Formula & Symmetry & Theory & Elastic tensor component C$_{44}$ [GPa] & Polycrystalline Poisson's ratio ν (Hill average) & Longitudinal wave velocity of the polycrystalline aggregate [km/s] & Transverse acoustic velocity v$_T$ in polycrystalline form [km/s] & Elastic Debye temperature θ$_D$ [K] \\
\hline
Ni$_9$ZnSn$_2$ & P4/mmm & SevenNet-0 (machine-learned potential) & 76.56 & 0.356 & 5.301 & 2.504 & 362.1 \\